{"formula": "LaPtGe2As", "sg": "I4mm", "xc": "OFR2", "average DOS within approximately ±0.2 eV of the Fermi level [states/eV per atom]": 0.314}
{"formula": "Co7Ge", "sg": "Fm-3m", "xc": "MACE-MPA-0 (machine-learned potential)", "B0 [GPa]": 199}
{"formula": "Ga5AlN6", "sg": "Cmmm", "xc": "PBEsol", "remark": "without LO-TO splitting", "highest optical phonon frequency at Γ [1/cm]": 626}
{"formula": "TiPtSTe3", "sg": "Pm", "xc": "rVV10", "volume [Å3/atom]": 25.7}
{"formula": "PtTiNb2S8", "sg": "P3m1", "xc": "r2SCAN+D3(BJ)-ATM", "calculated band-gap energy [eV]": 0.00}
{"formula": "KBaI3", "sg": "Cmcm", "xc": "PET-OMat-S (machine-learned potential)", "volume [Å3/atom]": 50.3}
{"formula": "ordered Mg0.75Cd0.25", "sg": "Pm-3m", "xc": "optB88-vdW", "volume [Å3/atom]": 21.8}
{"formula": "Zn2SiO4", "sg": "I-42m", "case": "+1% uniaxial strain along [001]", "xc": "LDA+U", "E_strain [meV per atom]": 0.156, "σ (uniaxial, tension positive) [GPa]": 0.527}
{"formula": "CsBe4As3", "sg": "P4/mmm", "xc": "PET-OMAD-S (machine-learned potential)", "softest optical mode frequency at q = 0 (negative if unstable) [1/cm]": 59.68, "directionally averaged lattice thermal conductivity κL at 300 K [W/mK]": 4.090, "lattice contribution to the thermal conductivity normal to the c axis at 300 K [W/mK]": 5.454, "c-axis phonon thermal conductivity κph at T = 300 K [W/mK]": 1.363, "orientation-averaged phonon thermal conductivity at 300 K for isotopically pure material [W/mK]": 4.090}
{"formula": "ordered Mg0.75Hg0.25Te", "sg": "P-43m", "case": "at a pressure of 6 GPa", "xc": "B1WC", "volume [Å3/atom]": 29.6}
{"formula": "CdHg2Zn2S5", "sg": "I-4m2", "xc": "r2SCAN", "remark": "without LO-TO splitting", "highest optical phonon frequency at Γ [1/cm]": 305}
{"formula": "Mg2RuInGa2", "sg": "C2/m", "xc": "HISS", "B0 [GPa]": 94}
{"formula": "bismuth selenochloride", "sg": "P6_3mc", "xc": "HSE06+D3(BJ)", "calculated band-gap energy [eV]": 1.86}
{"formula": "TaNbCo6", "sg": "Fm-3m", "case": "+3% biaxial strain in the (110) plane, other dimensions held", "xc": "r2SCAN", "electron-phonon mass enhancement parameter λ": 0.195, "mean free path of electrons at 300 K [nm]": 10.92}
{"formula": "YRhTe", "sg": "F-43m", "case": "ε_biax = -0.8% in the (111) plane", "xc": "TM", "calculated band-gap energy [eV]": 0.56}
{"formula": "CTiV", "sg": "P-3m1", "case": "superlattice with 2/2 periodicity", "xc": "PET-MAD-S 1.6 (machine-learned potential)", "volume [Å3/atom]": 11.9}